Simulation summary

Calculations on C₂₆H₈Br₂F₁₄N₂O₄ (space group P1̄) (external pressure of 1 GPa) with HSE06+D3 yield a lattice constant a of 5.253 Å, a lattice constant b of 10.80 Å, a lattice constant c of 11.11 Å, a density of 2.286 g/cm³, a mean distance to the nearest neighbour of 1.286 Å and a shortest distance from Br to its first shell of neighbours of 1.880 Å.

With PBEsol+DMFT, we obtain for ScNb₄Fe₅ (space group P4/mmm) (+2.4% [100] uniaxial strain) a largest lasting moment of a d shell in the paramagnet of 0.975 μB, a largest instantaneous moment of a d shell of 1.914 μB and a mass enhancement of the quasiparticles of 2.082.

Calculations on V₂B (space group I4/mcm) (external pressure of 20 GPa) with PET-OMAD-S (machine-learned potential) yield a volume of 9.5 Å³/atom.

With MS0, we obtain for MgHg2Zn2Se5 (space group R3m) (remark: doubtful: it includes the strain energy of another functional's geometry) an energy of formation of -0.61 eV/atom.

Calculations on YZrCo₂ (space group P4/mmm) with DFT-PBEsol yield a lattice constant a of 3.196 Å, a lattice constant c of 6.555 Å, a density of 7.392 g/cm³ and a mean distance to the nearest neighbour of 2.737 Å.

Calculations on wurtz-kesterite Ag₂FeSiS₄ (parallel spins) with DFT-PBEsol yield a calculated band gap of 0.00 eV.

Calculations on AuNaS (space group Cmcm) with PET-OMAD-S (machine-learned potential) yield a bulk modulus of 22 GPa.

With DFT-PBEsol, we obtain for MgPd4Zn2Ga (space group Amm2) (remark: doubtful: it relaxed to a cell whose proportions differ from the given one's by over 8%) a density of states within about 0.4 eV of the Fermi level of 0.293 states/eV per atom and an energy relative to the P4/mmm order of 4.292 meV/atom.

Calculations on Bi₂Si₃O₉ (space group P6₃/m) (external pressure of 2 GPa) with PET-MAD-S 1.6+D3(BJ) (machine-learned potential) yield a volume of 13.1 Å³/atom.

With optB88-vdW, we obtain for HfTiGa₄Al₆ (space group I4̄2m) a density of states within about 0.4 eV of the Fermi level of 0.420 states/eV per atom.

With r²SCAN+SOC, we obtain for SrYMg₄Pt₂ (space group Amm2) (-2% [100] uniaxial strain) a density of states within about 0.2 eV of the Fermi level of 0.563 states/eV per atom.

Calculations on K₂CaMnV₂O₈ (space group P3̄m1) with N12 yield a mean electron mass of 2.01 m_e.

Calculations on YOs2 (space group Fd-3m) with PET-OMat-S (machine-learned potential) yield a volume of 18.2 Å³/atom.

Calculations on C2N2O3 (space group Pnma) with PBE0 yield a calculated smallest direct gap of 5.098 eV.

Calculations on TiZrNbN2 (space group R3m) with DFT (r2SCAN) yield a calculated band gap of 0.00 eV.

Calculations on MnIrO₄ (space group P2₁) (same cell size and shape as MnCoO₄) with vdW-DF-cx yield a density of states within about 0.4 eV of the Fermi level of 0.445 states/eV per atom, a spin polarisation near the Fermi level of 30.46 % and a largest spin moment on one atom of 2.667 μB.

With DFT-PBEsol, we obtain for an atomically thin sheet of MgCl₂ (biaxially strained in plane by +0.5%) a hole mass (harmonic mean over directions) of 0.953 m_e, an energy relative to the unstrained cell of 0.266 meV/atom and a mean in-plane stress, positive in tension of 0.246 N/m.

Calculations on C₂H₈ClNOPb (space group P1̄) with r²SCAN+D3(BJ) yield an energy of formation of -0.15 eV/atom.

Calculations on γ-TeO₂ (+2% [001] uniaxial strain) with SG4 yield a hole mass (harmonic mean over directions) of 3.669 m_e, a median energy of the optical transitions of 6.000 eV, an energy relative to the unstrained cell of 0.457 meV/atom and a uniaxial stress, positive in tension of 0.665 GPa.

Calculations on MoPd₅ (space group P6̄2m) with EAM (force field) yield an elastic constant C44 of 27.60 GPa, a Poisson's ratio (Hill average) of 0.393, a longitudinal speed of sound in a polycrystal of 4.350 km/s, a transverse speed of sound in a polycrystal of 1.827 km/s and an elastic Debye temperature of 247.5 K.

Calculations on Pb6S3SeTe2 (space group Cm) with DFT (LDA) (remark: doubtful: it includes the strain energy of another functional's geometry) yield an energy of formation of -0.39 eV/atom.

With HSE06+D3, we obtain for LuHBrI (space group P3̄m1) (ordered, space group P3̄m1, 15% unlike pairs) a volume of 24.0 Å³/atom.

Calculations on Cs₂InCl₅ (space group P4/mmm) ([100] axis strained by +1%, remaining dimensions unchanged) with DFT (r2SCAN) yield an energy relative to the unstrained cell of 0.225 meV/atom and a uniaxial stress, positive in tension of 0.196 GPa.

With DFT (r2SCAN), we obtain for Fe₄Co₄PtNi (space group Amm2) (-3% [001] uniaxial strain) a density of states within about 0.2 eV of the Fermi level of 0.740 states/eV per atom, a spin polarisation near the Fermi level of -68.73 % and a largest spin moment on one atom of 2.955 μB.